| Formula | Space group | System | Method | Unit-cell edge length a [Å] | Doped-site bond distance d_avg, averaged over the 6 nearest neighbours [Å] | Change in average atomic volume [%] |
|---|---|---|---|---|---|---|
| rock-salt NbC | Fm-3m, #225 | substitutional Si impurity at the Nb site (Si_{Nb}), 1/16 substitution | r2SCAN | 4.463 | 2.108 | -1.168 |